First-principles data

NiO$_{2}$Zn [No. 166]; r2SCAN+U; highest phonon frequency: 555 cm-1; highest longitudinal phonon frequency at gamma: 547 cm-1; mean phonon frequency: 296 cm-1; Debye temperature of the mean phonon frequency: 568 K; widest phonon gap: 0 cm-1; zero point energy: 55.0 meV/atom
BeCdTe$_{2}$ [No. 8]; r2SCAN+rVV10; highest phonon frequency: 467 cm-1; highest longitudinal phonon frequency at gamma: 461 cm-1; mean phonon frequency: 182 cm-1; Debye temperature of the mean phonon frequency: 349 K; widest phonon gap: 177 cm-1; zero point energy: 33.8 meV/atom
CuF$_{12}$Ta$_{2}$ [No. 2]; r2SCAN+rVV10; highest phonon frequency: 744 cm-1; highest longitudinal phonon frequency at gamma: 743 cm-1; mean phonon frequency: 297 cm-1; Debye temperature of the mean phonon frequency: 569 K; widest phonon gap: 37 cm-1; zero point energy: 55.2 meV/atom
Ba4HfAs4 [P42/nmc]; r2SCAN+rVV10; highest phonon frequency: 242 cm-1; highest longitudinal phonon frequency at gamma: 242 cm-1; mean phonon frequency: 106 cm-1; Debye temperature of the mean phonon frequency: 204 K; widest phonon gap: 72 cm-1; zero point energy: 19.8 meV/atom
Bi$_{2}$O$_{6}$SnSr [No. 146]; r²SCAN; highest phonon frequency: 594 cm-1; highest longitudinal phonon frequency at gamma: 594 cm-1
SSeZr [No. 156]; r2SCAN+rVV10; highest phonon frequency: 327 cm-1; highest longitudinal phonon frequency at gamma: 326 cm-1; mean phonon frequency: 184 cm-1; Debye temperature of the mean phonon frequency: 352 K; widest phonon gap: 12 cm-1; zero point energy: 34.2 meV/atom
LaTe$_{3}$Y [No. 63]; r2SCAN+rVV10; highest phonon frequency: 210 cm-1; highest longitudinal phonon frequency at gamma: 210 cm-1; mean phonon frequency: 103 cm-1; Debye temperature of the mean phonon frequency: 198 K; widest phonon gap: 0 cm-1; zero point energy: 19.2 meV/atom
ordered CaSe$_{0.25}$S$_{0.75}$ [No. 13]; r²SCAN; highest phonon frequency: 334 cm-1; highest longitudinal phonon frequency at gamma: 334 cm-1; mean phonon frequency: 188 cm-1; Debye temperature of the mean phonon frequency: 360 K; widest phonon gap: 0 cm-1; zero point energy: 34.9 meV/atom
FeSiW [No. 216]; r²SCAN (remark: may be too low, without LO-TO splitting); highest phonon frequency: 446 cm-1
laurionite-type barium hydroxychloride; r²SCAN; highest phonon frequency: 3708 cm-1; highest longitudinal phonon frequency at gamma: 3708 cm-1; mean phonon frequency: 539 cm-1; Debye temperature of the mean phonon frequency: 1034 K; widest phonon gap: 2971 cm-1; zero point energy: 100.2 meV/atom
rubidium cadmium bromide [No. 62]; r2SCAN+rVV10; highest phonon frequency: 185 cm-1; highest longitudinal phonon frequency at gamma: 185 cm-1; mean phonon frequency: 92 cm-1; Debye temperature of the mean phonon frequency: 176 K; widest phonon gap: 0 cm-1; zero point energy: 17.1 meV/atom
Cu$_{3}$F$_{12}$P [No. 229]; r²SCAN (remark: has imaginary modes; may be too low, without LO-TO splitting); highest phonon frequency: 815 cm-1